Simulation summary

We ran r²SCAN ΔSCF on the Al(Ga)–O(i) complex in indium gallium zinc oxide (P2/m) (Ga and Zn ordered in rows, charge 0, on the O site with 1 Ga at 1.94 Å and 3 In at 2.21 to 2.23 Å, atom: Al with 5 O at 1.83 to 1.90 Å, part of the defect) (remark: such values missed their lab check, which had only other elements) and found that its core-level Al 2p binding-energy shift (relative to Al on Ga's site at charge 0) is -0.07 eV, its initial-state part of the Al 2p shift (relative to Al on Ga's site at charge 0) is -0.08 eV and its final-state (screening) part of the Al 2p shift (relative to Al on Ga's site at charge 0) is 0.01 eV.
We ran harmonic transition-state theory on RPBE//rev-vdW-DF2 on the reaction cyclo[C(CCH2)CCHCHCH]* → cyclo[C(C)CCHCHCH]* + CH2* on Ni/Si-terminated NiSi(111) (remark: the surface itself rearranges; the barrier may be too low, as DFT didn't follow the whole path) and found that its log10 of the backward rate constant in s⁻¹ (300 °C, per site at unit coverages) is 4.2.
We ran transition-state theory on optB88-vdW//r²SCAN+rVV10 on the reaction C6H13S* → C6H12 + SH* at a full inhibitor layer of hexanethiol (bound by HexSH → C6H13S* + ½ H2; 5.7 per nm²) on clean Ru(0001) surface (A = 1.57 nm² per cell) (remark: r2SCAN+rVV10 missed its lab check on layers' densities and losses; a lower path may exist; other bonds change too; the loss may only thin the layer; with estimated vibrations) and found that its log10 of the net rate per site in s⁻¹, ignoring competing reactions (150 °C) is -5.9, its log10 of the net rate per site in s⁻¹, ignoring competing reactions (250 °C) is -2.0, its log10 of the net rate per site in s⁻¹, ignoring competing reactions (350 °C) is 0.5 and its log10 of the net rate per site in s⁻¹, ignoring competing reactions (450 °C) is 2.3.
We ran r²SCAN+rVV10 on the reaction O-H* + MoCl5 → O-MoCl4* + HCl at a full inhibitor layer of butylphosphonic acid (bound by BuPO3H2 + OH* → PC4H10O3* + H2O; 3.4 per nm²) on a-SiO2 with an OH site density of 4.1 sites/nm² (A = 1.45 nm² per cell) (remark: not checked against measurements; one patch of a glass that a learned potential made; the slab has a lower form) and found that its reaction energy (from the separated reactants to the separated products) is 0.61 eV.
When a surface Rh atom (bonded to 9 Rh, and to Cl and Si of the adsorbate; 0.1 Å above the adsorbate-free surface's top heavy atom) beside intact adsorbed SiCl2 on clean Rh(111) surface (areal coverage of 1.01 per square nanometer) is calculated with r²SCAN on r²SCAN+rVV10 geometries (remark: at best metastable, as a reacted form is lower), the Bader charge of Rh (ground state) is 0.06 e and the Bader charge of Rh (with the core hole, counting its charge) is -0.06 e.
We ran RPBE//r²SCAN+rVV10 on the etch step (*Si)3Si• + BCl3(g) → (*Si)3SiCl + BCl2(g) (the dangling bond taking Cl from BCl3) on (111)-oriented silicon in which every top surface atom carries one H atom (simulation cell of 1.15 nm²) (remark: r2SCAN+rVV10 missed its lab check on barriers; a state is metallic, and so sensitive to the k-mesh; semilocal DFT tends to lower or remove radicals' barriers) and found that its activation barrier (from the adsorbed state) is 0.86 eV and its overall barrier (largest rise from any state to a later one, desorption included) is 1.20 eV.
We ran DD-PBE0 on HSE06 geometries on Cu on Hf's site in monoclinic HfO2 (P21/c) (charge +1, spin 1, about C1 symmetry, nucleus: Hf with 7 O at 2.03 to 2.32 Å, 2.32 Å from the atom with the most spin) (remark: hardly checked against measurements for such a metal; a lower, rearranged state exists; the ground state is unsure; the isotropic part lacks core polarization) and found that its isotropic ¹⁷⁷Hf hyperfine coupling a is -15.3 MHz and its axial ¹⁷⁷Hf hyperfine coupling b (A∥ = a + 2b) is 0.32 MHz.
When SiBrCl3(ads) → SiCl3(ads) + Br(ads) on Si-terminated C54-phase TiSi2(111) is calculated with rev-vdW-DF2, the Si-Br distance in the transition state (breaking bond) is 2.44 Å, the magnitude of the transition state's imaginary frequency (rigid slab) is 78 cm-1, the net Bader charge on the adsorbate in the transition state is -0.33 e and the zero-point correction to the forward barrier is -0.03 eV.
When gaseous XeF3 (name: xenon trifluoride) is calculated with binary-encounter-Bethe (BEB) theory on Hartree-Fock orbitals with an ωB97M-V threshold (remark: not checked against measurements; its ionization threshold is unsure), the electron-impact ionization rate coefficient (Maxwellian electrons, kT = 2 eV) is 3e-17 m³/s, the electron-impact ionization rate coefficient (Maxwellian electrons, kT = 3 eV) is 4e-16 m³/s, the electron-impact ionization rate coefficient (Maxwellian electrons, kT = 5 eV) is 4.1e-15 m³/s and the electron-impact ionization rate coefficient (Maxwellian electrons, kT = 10 eV) is 3e-14 m³/s.
We ran rev-vdW-DF2 on the dissociation of adsorbed MoOI into adsorbed MoO and I on Mo(111) (remark: this method puts whole depositions too far uphill) and found that its reaction energy (each species adsorbed separately) is -0.05 eV.
We ran r2SCAN on a Zn atom (neighbours O at 1.88, 1.98 and 2.04 Å; H at 1.60 Å; nearest metal Zn at 2.79 Å; 1.6 Å from the defect) at an O vacancy holding one H (charge 0; as H on metal; the missing O was bonded to 4 Zn; nearest metals Zn at 1.7 Å, Zn at 2.1 Å, Zn at 2.2 Å, Zn at 2.7 Å and Ga at 3.2 Å) in amorphous gallium zinc oxide with an atomic Ga:Zn ratio of 1:5 (remark: not checked against measurements; a learned potential made the glass; it may ionize in a larger cell; the isotropic part lacks core polarization; this form is never the stable one in HSE06) and found that its isotropic ⁶⁷Zn hyperfine coupling is 63.6 MHz, its principal ⁶⁷Zn hyperfine value (smallest in size) is 60.5 MHz, its principal ⁶⁷Zn hyperfine value (middle in size) is 60.7 MHz and its principal ⁶⁷Zn hyperfine value (largest in size) is 69.7 MHz.
When the reaction O-H* + TiCl4 → O-TiCl3* + HCl (first ligand exchange) on hydroxylated β-Ga2O3(010) surface (5.8 terminal OH nm⁻², 5.8 bridging OH nm⁻²) (A = 1.37 nm² per surface cell) is calculated with transition-state theory on rev-vdW-DF2//r²SCAN+rVV10 (remark: r2SCAN+rVV10 missed its lab check on barriers; other bonds change too; the products lie above the transition state), the log10 of the rate constant of crossing the barrier in s⁻¹ (from an intermediate, 100 °C) is 7.4, the log10 of the rate constant of crossing the barrier in s⁻¹ (from an intermediate, 200 °C) is 8.5, the log10 of the rate constant of crossing the barrier in s⁻¹ (from an intermediate, 300 °C) is 9.2 and the log10 of the rate constant of crossing the barrier in s⁻¹ (from an intermediate, 400 °C) is 9.7.
When the reaction N-H* + Mo(NMe2)4 → N-Mo(NMe2)3* + HNMe2 (Mo(NMe2)4 = tetrakis(dimethylamido)molybdenum) on NH2/NH-terminated amorphous Si3N4 (4.3 NH2/nm², 4.3 NH/nm²) (cell footprint 1.16 nm², gas pressure set to 10 Pa) is calculated with transition-state theory on r²SCAN+rVV10 (remark: this method missed its lab check on sticking probabilities; a structure isn't fully relaxed; its edge-sharing tetrahedra may be unusually reactive; one patch of a glass that a learned potential made; the slab has a lower form), the log10 of the reverse rate constant in s⁻¹ (250 °C) is 12.2.
We ran RPBE on B2 AuZn (Pm-3m) (remark: not checked against measurements; the lattice has imaginary phonons at 295 K in one or more functionals) and found that its Fermi surface area summed over both spins is 36.0 Å⁻², its mean Fermi velocity is 14.8 ×10⁵ m/s and its density of states at the Fermi level is 0.253 states/(eV atom).
We ran r²SCAN+rVV10 on vacancy-compensated Ga-doped Pca2₁ Hf0.5Zr0.5O2, Ga on 6.25% of cation sites and vacancies on 1.56% of O sites ((001)-oriented film, ε = -1% (biaxial), one Hf15Zr15Ga2O63 special quasirandom structure, monodomain, x1 along the long cell axis, x3 along P referenced to fluorite) (remark: not checked against measurements) and found that its piezoelectric constant d33,f of a clamped film (along its normal) is -2.09 pm/V.
When one iron atom on an unsupported, defect-free monolayer of 1T-ZrS2 is calculated with HSE06+rVV10 on r²SCAN+rVV10 geometries (remark: the same calculation in r2SCAN+rVV10 missed its lab check), the binding energy (at its deepest site, against the free atom, positive if bound) is 3.05 eV and the energy relative to the free atom (at the transition state for passing through) is -0.32 eV.
When a Ru atom (in C10H9Ru; bonded to 8 C, and to 2 Al and 2 Ru of the surface) of reacted RuCp2 (split into C10H9Ru (on Al and Ru) and H (on Ru)) on clean (110) surface of RuAl (areal coverage of 1.00 per square nanometer) is calculated with RPBE ΔSCF on r²SCAN+rVV10 geometries (remark: its lab check passed, but had no case like this; its calibration, in a metal, may not carry over; other products may be lower; less sure for a transition metal in a compound), the core-level Ru 3d5/2 binding energy (from the Fermi level, calibrated to one measured line) is 280.04 eV.
When the Al(Ge)–H(i) complex in germanium (at the measured lattice, charge 0, atom: Ge with 1 Al at 2.41 Å and 3 Ge at 2.43 to 2.44 Å, 2.4 Å from the defect) is calculated with HSE06 ΔSCF on r²SCAN geometries (remark: such values missed their lab check; one k-point can split like atoms by about 0.3 eV), the core-level Ge 2p binding-energy shift (relative to the perfect crystal) is -0.34 eV.
We ran r2SCAN on a near-interface Si dangling bond backed by three O, SiO2 on Si0.75Ge0.25(001) strained to Si (3.6 Å into the amorphous SiO2 from interface 2, Fermi level at the VBM of Si0.75Ge0.25, against H2 molecules) (remark: one site in one model; not checked against measurements) and found that its formation energy from the H-passivated site (charge +1) is 2.38 eV and its formation energy from the H-passivated site (charge 0) is 1.88 eV.
We ran rev-vdW-DF2 on Co(CH3NC(CH3)NCH2) adsorbed on Co/Si-terminated CoSi(100) and found that its shortest bond from adsorbate Co to surface Si is 2.16 Å, its shortest bond from adsorbate Co to surface Co is 2.54 Å, its shortest bond from adsorbate C to surface Si is 1.94 Å, its shortest bond from adsorbate N to surface Co is 1.95 Å, its longest Co-N bond length within the adsorbate is 2.01 Å and its longest C-N bond length within the adsorbate is 1.47 Å.
We ran DD-r²SCAN on the point defect Be(C) in 4H-carborundum (C k-site, spin moment 2 μB at q = +2, 3 μB at q = +1, not the ground-state structure at q = +2 but a metastable one) (remark: it has rearranged away from the named sites; one charge is never the lowest (negative U); one vibration describes it poorly; such values missed their lab check) and found that its Huang Rhys factor (charge +2, from the geometry of charge +1) is 19, its effective phonon energy (charge +2, along the +2/+1 configuration coordinate) is 51 meV, its Huang Rhys factor (charge +1, from the geometry of charge +2) is 15, its effective phonon energy (charge +1, along the +2/+1 configuration coordinate) is 76 meV and its emission width at 0 K (electron capture at charge +2) is 0.29 eV.
When the gas-phase reaction In(OiPr)3 + HF → InF(OiPr)2 + iPrOH is calculated with CCSD(T)//PBE0-D3(BJ) (remark: not checked against measurements), the reaction enthalpy at 298 K is -14.6 kJ/mol.
When interstitial O in amorphous In-Ga-Zn-O with an In:Ga:Zn atomic ratio of 1:3:2 (site relaxing to an O–O peroxide dimer in the 0 charge state, with neighbors Ga at 1.92 Å and Zn at 2.12 Å on one end, Ga at 1.89 Å and Zn at 2.00 Å on the other) is calculated with r2SCAN (remark: a learned potential made the glass; not checked against measurements, and a related check on crystals missed; a single hole may be bound too weakly; one site in one model), the transition level below conduction band (0/-1) is 0.70 eV, the transition level below conduction band (-1/-2) is 1.12 eV, the transition level above valence band (0/-1) is 0.93 eV and the transition level above valence band (-1/-2) is 0.51 eV.
We ran PBEsol on perovskite SrHfO3 with 2 Nb for Hf and 1 Sr vacancy in 8 formula units (lowest arrangement found, stress-free, space group P1, pseudocubic axes a ≤ b ≤ c, single domain at 0 K and fixed strain) (remark: the same calculation in r2SCAN+rVV10 missed its lab check; the cell is polar, so this may be a frozen ferroelectric's response) and found that its lowest principal static permittivity is 38.8, its middle principal static permittivity is 45.8 and its highest principal static permittivity is 51.9.
We ran r²SCAN-D4/SMD//B3LYP-D4 with no outer waters on the aqueous conversion of [Co(HO2)2(H2O)3] (trigonal bipyramidal, quartet, ligand bound by 2 O, protonated at O ×2) to [Co(HO2)2(H2O)2] (tetrahedral, quartet, ligand bound by 2 O, protonated at O ×2) (balanced by liquid water; ligand, in any protonation state: peroxide) (remark: not checked against measurements) and found that its standard Gibbs energy change at 25 °C is 20.3 kJ/mol.
We ran r2SCAN on orthorhombic (oIII, Pca2_1) HfO2 with 1.56% of its oxygen sites left vacant without charge compensation (epitaxially matched to polar-phase (111) at 0% in-plane biaxial strain, oriented to minimize its own energy, Hf32O63 cell) (remark: not checked against measurements) and found that its energy relative to the polar Pca21 film is 0.0 meV per formula unit.
When the reaction Si-O + HCl → Si-Cl + H-O of one molecule with one Si-O bond in carbon-doped oxide (SiCOH) with one CH3 per Si (amorphous Si22C22O33H66 model) (at a typical Si–O–Si linkage of 133°, breaking bond 1.63 Å, target Si bonded to 3 O and 1 C, leaving O to 2 Si) is calculated with PBE0-D3(BJ) on r²SCAN+rVV10 geometries (remark: the same calculation in r2SCAN+rVV10 missed its lab check on reaction energies; the glass is a bond-switching model), the reaction energy (from the free gas and the empty glass, negative if favourable) is 0.34 eV.
When InGaZnO4 (R3m) with Sn on 25% of the Ga sites (3.1×10²¹ cm⁻³) (crystal with Ga and Zn in separate layers, periodic array of neutral dopants, at the undoped r2SCAN lattice, no spin-orbit coupling) is calculated with r2SCAN (remark: not checked against measurements), the number of free electrons per dopant is 1.
When Cl⁺ fragment ion production via e⁻ + HfCl3(NiPr2) → HfCl2(NiPr2) + Cl⁺ + 2e⁻ in the gas phase is calculated with PBE0-D3(BJ)//ωB97X-D3(BJ) (remark: not checked against measurements), the thermochemical threshold energy at 0 K is 18.31 eV.
When gas-phase negative ion formation via e⁻ + PtH2 → PtH + H⁻ is calculated with B2GP-PLYP-D3(BJ)//ωB97X-D3(BJ) (remark: not checked against measurements; includes a large, rough spin-orbit shift), the thermochemical threshold energy at 0 K is 2.48 eV.
We ran a collision-limit estimate on CCSD(T)//PBE0-D3(BJ) with Lindemann falloff on the gas-phase reaction Si(CH3)3(OH) → Si(CH2)(CH3)2(OH) + H (remark: not checked against measurements) and found that its log10 of an upper bound on the rate constant in s⁻¹ (300 °C, in 100 Pa of N2) is -21.2.
When gaseous CFClBr2 (name: dibromochlorofluoromethane) is calculated with ωB97X-D3(BJ), the Cl-C-F angle is 109 degrees.